Computed values

* P42/nmc-phase Hf₀.₅Zr₀.₅O₂ whose cation sites are 6.25% Eu and whose O sites are 1.56% vacant, the vacancies compensating the dopant, zero stress, one Hf₁₅Zr₁₅Eu₂O₆₃ special quasirandom structure (SQS): PBEsol (remark: not checked against measurements) average high-frequency dielectric constant ε_∞ 5.31
* F atom elimination from SbF₄ upon gas-phase electron capture to leave the SbF₃⁻ anion: B2GP-PLYP-D3(BJ)//ωB97X-D3(BJ) (remark: not checked against measurements) thermochemical onset at 0 K 0.63 eV
* F* on Ni/Si-terminated NiSi(111): r2SCAN+rVV10//rev-vdW-DF2 (remark: the same calculation in rev-vdW-DF2 missed its lab check on binding energies) ΔG_ads (harmonic approximation, 200 °C, 10 Pa) -4.61 eV, ΔG_ads (harmonic approximation, 300 °C, 10 Pa) -4.40 eV, ΔG_ads (harmonic approximation, 400 °C, 10 Pa) -4.19 eV
* gas-phase reaction Ta((CH₃)₃CN)(N(CH₃)₂)3 + N₂H₄ → Ta((CH₃)₃CNH)(N(CH₃)₂)3(NH₂NH): transition-state theory with Eckart tunneling on PBE0-D3(BJ)//ωB97X-D3(BJ) (remark: not checked against measurements; may be far slower at low pressure) log₁₀ of the second-order rate constant (cm³ molecule⁻¹ s⁻¹) in the infinite-pressure limit at 100 °C -20.8, log₁₀ of the second-order rate constant (cm³ molecule⁻¹ s⁻¹) in the infinite-pressure limit at 200 °C -19.7, log₁₀ of the second-order rate constant (cm³ molecule⁻¹ s⁻¹) in the infinite-pressure limit at 300 °C -18.8, log₁₀ of the second-order rate constant (cm³ molecule⁻¹ s⁻¹) in the infinite-pressure limit at 400 °C -18.1